First-principles data

| compound | symmetry | case | functional | ΔE_sub [eV] |
|---|---|---|---|---|
| TiSc2O5 | #36 | Ca replacing Sc (Ca_Sc) (site 1 of 2), site fraction 1/12 | r2SCAN+rVV10 | 4.5 |
| SnHfS2Se2 | #156 | Cl replacing Se (Cl_Se) (site 2 of 4), site fraction 1/16 | rVV10 | -1.1 |